Calculated properties

compound, space group, case, functional, remark, result
NiMoTi4, P4/mmm, -, EAM (force field), -, C44 85.86 GPa; Voigt-Reuss-Hill Poisson ratio ν_VRH 0.336; polycrystalline longitudinal sound velocity 5.751 km s⁻¹; polycrystalline shear wave velocity 2.856 km s⁻¹; Debye characteristic temperature from elastic data 378.0 K
Zn6AgCu5Sr6, P-6, -, r²SCAN, -, formation enthalpy -0.08 eV atom⁻¹
Ni2Se3, R-3c, -, HISS, -, "near-Fermi-level density of states (DOS, window half-width ≈ 0.2 eV) 0.429 states/eV per atom"
KRb2At3, P-3m1, -, PET-MAD-S 1.6 (machine-learned potential), -, C44 6.81 GPa; Voigt-Reuss-Hill Poisson ratio ν_VRH 0.377; polycrystalline longitudinal sound velocity 1.692 km s⁻¹; polycrystalline shear wave velocity 0.752 km s⁻¹; Debye characteristic temperature from elastic data 66.55 K
AlCr4AgS8, F-43m, -, HISS, not the ground state, computed largest gap near EF 2.354 eV; computed energy separation between the highest filled and lowest empty states 2.354 eV; largest single-site spin moment (m_max) 3.001 Bohr magnetons
(100) GaMnNi2 surface, I4/mmm, 3.7 Å thick layer, PBEsol+SOC, -, "near-Fermi-level density of states (DOS, window half-width ≈ 0.2 eV) 0.600 states/eV per atom; largest single-site spin moment (m_max) 3.849 Bohr magnetons; largest orbital moment magnitude on any atom 0.017 Bohr magnetons"
Al3Zn4MgCa2, C222, "Ni-on-Al substitution (5-fold site), 1 of 9 replaced", PBEsol, -, "near-Fermi-level density of states (DOS, window half-width ≈ 0.4 eV) 0.490 states/eV per atom"
Zr3N2, R-3c, "neutral B interstitial, 30-atom cell, N-rich", LDA, doubtful: it includes the strain energy of another functional's geometry, ΔEf -0.76 eV